Computed values

hexagonal InAlO3 [P63/mmc]; r2SCAN; net spin moment 0.0 Bohr magnetons per atom
MgMn2I6 [P-31m]; r2SCAN+U+rVV10; net spin moment 0.0 Bohr magnetons per atom
orthorhombic Sr(N3)2 [Fddd]; r2SCAN; net spin moment 0.0 Bohr magnetons per atom
Heusler Ru2CrGe; r2SCAN; net spin moment 0.0 Bohr magnetons per atom
orthorhombic Mn2Ir3Al [Cmmm]; r2SCAN; net spin moment 0.0 Bohr magnetons per atom
Mn2SiO4 [Pnma]; r2SCAN+U; net spin moment 0.0 Bohr magnetons per atom
orthorhombic Rb2Na4Ni2O5 [Pnnm]; r2SCAN+rVV10; net spin moment 0.0 Bohr magnetons per atom
orthorhombic LiCaAs [Pnma]; HSE06; net spin moment 0.0 Bohr magnetons per atom
rhombohedral Li2Si [R-3m]; r2SCAN; net spin moment 0.0 Bohr magnetons per atom
cubic double perovskite Ba2YBiO6; r2SCAN; net spin moment 0.0 Bohr magnetons per atom
trigonal SrNiTeO6 [P312]; HSE06; net spin moment 0.0 Bohr magnetons per atom
Cu3Cr3Te8 [R-3m]; r2SCAN; net spin moment 0.0 Bohr magnetons per atom
rhombohedral MgZr(BO3)2 [R-3]; r2SCAN; net spin moment 0.0 Bohr magnetons per atom
tetragonal Ta3Ge [I-4]; r2SCAN; net spin moment 0.0 Bohr magnetons per atom
tetragonal Mn2Fe3Al4 [I4/mmm]; r2SCAN; net spin moment 0.0 Bohr magnetons per atom
BaAg2Te2 [Pnma]; r2SCAN+rVV10; net spin moment 0.0 Bohr magnetons per atom
orthorhombic MoO2 [Pnma]; r2SCAN+U; net spin moment 0.7 Bohr magnetons per atom
RbDy2CuSe4 [Cmcm]; r2SCAN (remark: 4f moments left out); net spin moment 0.0 Bohr magnetons per atom
monoclinic Ag2CdSnTe3S [Cm]; r2SCAN; net spin moment 0.0 Bohr magnetons per atom
trigonal CaGaGeH [P3m1]; r2SCAN; net spin moment 0.0 Bohr magnetons per atom
orthorhombic Mn5Ir [Cmmm]; SCAN (remark: the magnetic order is undecided); net spin moment 0.5 Bohr magnetons per atom
orthorhombic Mn2Pt5Ga [Pbam]; r2SCAN; net spin moment 0.0 Bohr magnetons per atom
orthorhombic Co13Cu3 [Amm2]; r2SCAN; net spin moment 1.5 Bohr magnetons per atom
Fe3Al2Ge [P-3m1]; r2SCAN; net spin moment 0.0 Bohr magnetons per atom
hexagonal CaCo2H6 [P6/mmm]; r2SCAN; net spin moment 0.3 Bohr magnetons per atom
monoclinic BaAl4O7 [C2/c]; r2SCAN; net spin moment 0.0 Bohr magnetons per atom
orthorhombic LaScO3 [Imma]; r2SCAN+rVV10; net spin moment 0.0 Bohr magnetons per atom
BaSiF6 [R-3m]; r2SCAN; net spin moment 0.0 Bohr magnetons per atom
NiAs-type TiAs [P63/mmc]; r2SCAN+rVV10; net spin moment 0.0 Bohr magnetons per atom
tetragonal Hf15SiO32 [P-4m2]; r2SCAN+rVV10; net spin moment 0.0 Bohr magnetons per atom
rhombohedral Li(O2)4 [R-3m]; r2SCAN (remark: the magnetic order is undecided); net spin moment 0.3 Bohr magnetons per atom
half-Heusler YNiBi; PBEsol; net spin moment 0.0 Bohr magnetons per atom